r2SCAN on r2SCAN+rVV10 geometries run on clean RuAl(110), O atom (bonded to C, and to Ru of the surface; O-C 1.18 Å, O-surface Ru 2.39 Å) of intact adsorbed W(CO)6, adsorbed at an areal density of 1.00/nm² (remark: at best metastable, as a reacted form is lower) finished: Bader atomic charge q(O) in the electronic ground state = -1.19 e, Bader charge of O with the core hole (hole charge included) = -0.77 e, Bader electrons gained by the adsorbate upon core-hole creation (overestimates the charge transfer) = 0.81
r2SCAN run on m-zirconia, Mg–H defect pair (Mg_Zr–H_i), in the q = -1 charge state finished: Bader charge of one O atom 3.0 Å from the defect center = -1.38 e, Bader charge of one Zr atom 3.1 Å from the defect center = 2.66 e, Bader charge of one O atom 3.2 Å from the defect center = -1.36 e, ⟨q_Bader⟩ over 2 O atoms at 3.3 Å from the defect centre = -1.30 e, Bader charge of one Zr atom 3.3 Å from the defect center = 2.64 e, Bader charge of one O atom 3.6 Å from the defect center = -1.37 e
r2SCAN run on monoclinic HfO2 in P21/c, interstitial H next to interstitial O, charge +1, on the O site with 3 Hf at 2.04 to 2.14 Å, atom: O with 1 O at 1.50 Å and 3 Hf at 2.20 to 2.21 Å, bonded to the defect's own O finished: ground-state q_Bader(O) = -0.71 e, defect-induced change in the Bader charge on oxygen = 0.58 e
r2SCAN on r2SCAN+rVV10 geometries run on hydroxylated wz-ZnO(0001) (5.6 μ-OH nm⁻²), surface O atom (bonded to Zn, and to Si of the adsorbate; 0.1 Å above the adsorbate-free surface's top heavy atom) beside the adsorbed product of the step O-H* + SiMe3(NMe2) → O-SiMe3* + HNMe2, adsorbed at an areal density of 0.92/nm² (remark: the slab has an unscreened polarization field; the product may have lower forms) finished: Bader atomic charge q(O) in the electronic ground state = -1.50 e, Bader charge of O with the core hole (hole charge included) = -0.91 e
r2SCAN on r2SCAN+rVV10 geometries run on a-Al2O3 (7.2 OH/nm²), surface O atom (bonded to H and Al, and to Al of the adsorbate; 0.1 Å below the adsorbate-free surface's top heavy atom) beside intact adsorbed AlCl3, adsorbed at an areal density of 0.90/nm² (remark: one small patch, and a learned potential made the glass; the surface is metastable, as it has a lower form; a bond of the surface opens) finished: Bader atomic charge q(O) in the electronic ground state = -1.52 e, Bader charge of O with the core hole (hole charge included) = -0.93 e
r2SCAN on r2SCAN+rVV10 geometries run on a-SiO2 (4.1 OH/nm²), surface O atom (bonded to Si, and to Al of the adsorbate; level with the adsorbate-free surface's top heavy atom; one of 2 alike) beside the adsorbed product of the step O-H* + O-AlMe2* → (O)2AlMe* + CH4 (earlier: AlMe3 monomer binds at O-H and loses Me as CH4), adsorbed at an areal density of 0.69/nm² (remark: one small patch, and a learned potential made the glass; the surface is metastable, as it has a lower form; the product may have lower forms) finished: Bader atomic charge q(O) in the electronic ground state = -1.62 e, Bader charge of O with the core hole (hole charge included) = -0.88 e, initial-state O 1s CLS range over like atoms (max − min) = 0.15 eV
r2SCAN run on IGZO (InGaZnO4) in P2/m, Li–vacancy defect pair (Li_Zn–V_O), Ga/Zn row ordering, q = -1, O site with bond lengths Zn–O 1.98 Å (×1) and In–O 2.15–2.17 Å (×3) (remark: the vacancy's electrons may be shared out unevenly) finished: Bader charge of one O atom 2.2 Å from the defect center = -1.34 e, ⟨q_Bader⟩ over 2 O atoms at 2.3 Å from the defect centre = -1.34 e, Bader charge of one In atom 2.7 Å from the defect center = 1.47 e, ⟨q_Bader⟩ over 2 In atoms at 2.8 Å from the defect centre = 1.58 e, Bader charge of one O atom 3.2 Å from the defect center = -1.32 e, ⟨q_Bader⟩ over 2 Zn atoms at 3.4 Å from the defect centre = 1.32 e
r2SCAN on r2SCAN+rVV10 geometries run on bare Si(100) p(2×2) surface with tilted dimers, O atom (bonded to C and Al, and to Si of the surface) of intact adsorbed AlMe2(OiPr), adsorbed at an areal density of 0.85/nm² (remark: at best metastable, as a reacted form is lower) finished: Bader atomic charge q(O) in the electronic ground state = -1.47 e, Bader charge of O with the core hole (hole charge included) = -0.89 e, Bader electrons gained by the adsorbate upon core-hole creation (overestimates the charge transfer) = 0.20
r2SCAN run on rutile GeO2 in P42/mnm, Ga on Ge's site next to a vacancy of O, charge +1 finished: ⟨q_Bader⟩ over 2 O atoms at 3.5 Å from the defect centre = -1.27 e, Bader charge of one Ge atom 3.6 Å from the defect center = 2.60 e, Bader charge of one O atom 3.7 Å from the defect center = -1.27 e, Bader charge of one O atom 4.2 Å from the defect center = -1.30 e, Bader charge of one O atom 4.7 Å from the defect center = -1.31 e
r2SCAN run on hexagonal La2O3 in P-3m1, F on O's site, charge +1, on the O site with 6 La at 2.73 Å, atom: O with 4 La at 2.31 to 2.46 Å, 5.1 Å from the defect finished: ground-state q_Bader(O) = -1.36 e, defect-induced change in the Bader charge on oxygen = 0.00 e
r2SCAN run on HZO (HfZrO4) in Pc, Al–Si defect pair (Al_Zr–Si_Hf), polar orthorhombic phase, Hf and Zr in alternate (001) planes, charge -1, atom: O with 1 Si at 1.77 Å, 1 Zr at 2.10 Å and 1 Hf at 2.26 Å, 1.8 Å from the defect finished: ground-state q_Bader(O) = -1.42 e, defect-induced change in the Bader charge on oxygen = -0.08 e
r2SCAN run on TaN(001)/m-HfO2(001)/TaN(001) stack, O atom (bonded to 3 Hf at 2.00 to 2.12 Å; 3.4 Å into the monoclinic HfO2(001) from the electrode's outer plane) in a stack (remark: one small model of the interface; the stack has a lower, rebuilt form) finished: net atomic charge of O from Bader analysis of the ground state = -1.34 e, change in the atom's electron count on creating its core hole, for bands within about 1 eV of the Fermi level = 0.00
r2SCAN on r2SCAN+rVV10 geometries run on Ir(111)-(2×2) with 0.25 ML of O in fcc sites, surface O atom (bonded to H, and to Si of the adsorbate; 2.0 Å above the adsorbate-free surface's top heavy atom) beside reacted SiH2Cl2 (split into ClHSi (on Ir and O), OH (with O from the slab, with no bond to the surface) and Cl (on Ir)), adsorbed at an areal density of 0.98/nm² (remark: other products may be lower) finished: Bader atomic charge q(O) in the electronic ground state = -1.47 e, Bader charge of O with the core hole (hole charge included) = -1.06 e